Crystal, Case, Theory, Remark, ⁶⁷Zn quadrupole coupling C_Q (eQV_zz/h) [MHz]
amorphous-phase InGaZnO4, "Zn atom (bonded to 4 O; to 5 O without the defect; 2.54 Å from the defect) at an O vacancy (charge 0; the missing O was bonded to 1 In and 3 Zn; nearest metals Zn at 1.6 Å, Zn at 1.8 Å, In at 1.9 Å, Zn at 2.5 Å and Ga at 3.3 Å)", HSE06 on r²SCAN geometries, such values missed their lab check; a learned potential made the glass, -25.4